Compound; Space group; Case; Method; Result
CdI2-type MgI2; P-3m1; sheet, 4 layers; PBE+D3(BJ); ionization potential (IP) 6.32 eV
Al3SbAs2; P3m1; (11-20) surface, 6.3 Å film; HSE06@PBE; computed band gap 0.75 eV
rhombohedral lithium bismuth oxide LiBiO3; R-3; -; SevenNet-l3i5 (machine-learned potential); ΔH_f -1.19 eV per atom
rhombohedral BiSbSe2Te; R3m; free-standing 2D crystal, 3L; DFT-PBE; electron affinity (EA) 4.74 eV
tetragonal TaSiAs(100) surface; P4/nmm; 5.2 Å thick; DFT (LDA); average DOS within approximately ±0.2 eV of the Fermi level 0.797 states/eV per atom
monoclinic sodium lithium bismuth sulfide Na2LiBi3S6; C2/m; -; optB88-vdW; atomic volume 23.8 Å^3/atom
orthorhombic Zn2Cd2Se3S; Fmm2; -; Stillinger-Weber (force field); "Hill-averaged shear modulus G_H 32.67 GPa; modulus of elasticity (Hill average) 83.90 GPa; highest Gamma-point phonon wavenumber of the calculated cell 415.7 cm^-1; formation energy referenced to the P-4m2 phases of CdZnS2 and CdZnSe2 3.610 meV per atom"
monoclinic lithium nickel oxide LiNiO2(100) surface; C2/m; 9.6 Å thick; DFT-PBE; ionization potential (IP) 6.39 eV
monoclinic potassium sodium indium phosphide K2NaInP2; C2/c; Pb substitutional on In, site fraction 1/4; SevenNet-0 (machine-learned potential); ΔE_sub 0.67 eV
WMoSi4; C2/m; (100) surface, 15.8 Å film; DFT-r2SCAN; average DOS within approximately ±0.2 eV of the Fermi level 0.215 states/eV per atom
rhombohedral Co3Ge2Se2; R-3m; -; DFT-PBEsol; ΔH_f -0.14 eV per atom
MnP-type FeP; Pnma; Te substituting for P, under +4.5% of biaxial strain in the (001) plane, 1 in 16; DFT-PBEsol; "average DOS within approximately ±0.4 eV of the Fermi level 0.577 states/eV per atom; spin polarisation of the electronic states near the Fermi level -4.56 %; total spin moment per cell 0.709 Bohr magnetons; max. atomic spin moment m_s 0.753 Bohr magnetons"